{"compound": "D03 Fe3Ga", "method": "PBEsol", "magnetic moment per atom [μB/atom]": 1.47}
{"compound": "Ni2InBi", "space_group": "P4mm", "system": "under 8 GPa pressure", "method": "PBE", "atomic volume [Å³ per atom]": 17.3}
{"compound": "ScInO3", "space_group": "R32", "method": "r2SCAN", "effective mass of electrons [m_e]": 0.37}
{"compound": "NaGaSeTe", "space_group": "P-6m2", "method": "LDA", "atomic volume [Å³ per atom]": 29.2}
{"compound": "NdFeNi4", "space_group": "P-6m2", "system": "at 8 GPa", "method": "PBEsol", "computed Eg [eV]": 0.00}
{"compound": "SnCuO2", "system": "two-dimensional (2D) nanosheet, uniaxial strain εyy = +4.5%, y in-plane and ⊥ shortest lattice vector", "method": "LDA", "remark": "doubtful", "DOS within ~0.2 eV of EF [states/eV per atom]": 0.340}
{"compound": "Mg5ZnO6", "space_group": "P2/m", "system": "under +0.75% shear between [001] and [100]", "method": "PBE", "energy difference ΔE with respect to the unstrained lattice [meV/atom]": 0.160, "tangential stress [GPa]": 0.703}
{"compound": "K2CuGaCl6", "space_group": "Fm-3m", "system": "at 3 GPa", "method": "PBEsol", "unit-cell edge length a [Å]": 9.480, "D_calc [g/cm^3]": 3.306, "average nearest-neighbour interatomic distance [Å]": 2.558, "avg. NN distance at the Cl site (2 neighbors) [Å]": 2.370}